{"compound": "Ho2Ni2In", "space_group": "Cmmm", "method": "DFT (r2SCAN)", "states at the Fermi level [per eV per atom]": 0.50}
{"compound": "hexagonal AlMn₆P₄", "space_group": "No. 187", "method": "DFT (r2SCAN)", "states at the Fermi level [per eV per atom]": 0.45}
{"compound": "Sr2PtBiN", "space_group": "P4/mmm", "method": "r²SCAN+rVV10", "states at the Fermi level [per eV per atom]": 0.26}
{"compound": "La6MgGa", "space_group": "I4/mmm", "method": "DFT (r2SCAN)", "states at the Fermi level [per eV per atom]": 0.82}
{"compound": "rhombohedral CuSi₆₄", "space_group": "No. 166", "method": "DFT (r2SCAN)", "states at the Fermi level [per eV per atom]": 0.10}
{"compound": "orthorhombic MgMoSc₂", "space_group": "No. 47", "method": "DFT (r2SCAN)", "states at the Fermi level [per eV per atom]": 1.07}
{"compound": "hexagonal Hf₃Zr₄", "space_group": "No. 176", "method": "DFT (r2SCAN)", "states at the Fermi level [per eV per atom]": 0.72}
{"compound": "V3Al", "space_group": "P21/m", "method": "DFT (r2SCAN)", "states at the Fermi level [per eV per atom]": 0.80}
{"compound": "SrNi2Cu3", "space_group": "Cmcm", "method": "DFT (r2SCAN)", "states at the Fermi level [per eV per atom]": 0.69}
{"compound": "orthorhombic AlIrY", "space_group": "No. 62", "method": "DFT (r2SCAN)", "states at the Fermi level [per eV per atom]": 0.55}
{"compound": "tetragonal LaNi₂P₂", "space_group": "No. 139", "method": "DFT (r2SCAN)", "states at the Fermi level [per eV per atom]": 0.61}
{"compound": "EuNi2Ga3", "space_group": "Cmcm", "method": "DFT (r2SCAN)", "states at the Fermi level [per eV per atom]": 0.59}
{"compound": "tetragonal PbPd₂Tm₂", "space_group": "No. 127", "method": "DFT (r2SCAN)", "states at the Fermi level [per eV per atom]": 0.53}
{"compound": "tetragonal GaHfScZn", "space_group": "No. 99", "method": "DFT (r2SCAN)", "states at the Fermi level [per eV per atom]": 0.25}
{"compound": "hexagonal Sc₅Sn₃Zr", "space_group": "No. 193", "method": "DFT (r2SCAN)", "states at the Fermi level [per eV per atom]": 0.63}
{"compound": "TiNbGa6", "space_group": "P4/mmm", "method": "DFT (r2SCAN)", "states at the Fermi level [per eV per atom]": 0.20}
{"compound": "tetragonal CrPt₂V", "space_group": "No. 123", "method": "DFT (r2SCAN)", "states at the Fermi level [per eV per atom]": 0.70}
{"compound": "Sr2Cu4SnSb3", "space_group": "P-4m2", "method": "DFT (r2SCAN)", "states at the Fermi level [per eV per atom]": 0.33}
{"compound": "orthorhombic Cu₄La₂Zn₅", "space_group": "No. 69", "method": "DFT (r2SCAN)", "states at the Fermi level [per eV per atom]": 0.43}
{"compound": "tetragonal AlPb₂Ti₅", "space_group": "No. 140", "method": "DFT (r2SCAN)", "states at the Fermi level [per eV per atom]": 0.80}
{"compound": "monoclinic Ga₄Ge₂Y₃", "space_group": "No. 12", "method": "DFT (r2SCAN)", "states at the Fermi level [per eV per atom]": 0.26}
{"compound": "cubic Al₁₂Ti₁₇", "space_group": "No. 217", "method": "DFT (r2SCAN)", "states at the Fermi level [per eV per atom]": 0.48}
{"compound": "CsCl-type MgPd", "method": "DFT (r2SCAN)", "states at the Fermi level [per eV per atom]": 0.40}
{"compound": "monoclinic Hf₂Si₄Ti₃", "space_group": "No. 14", "method": "DFT (r2SCAN)", "states at the Fermi level [per eV per atom]": 0.53}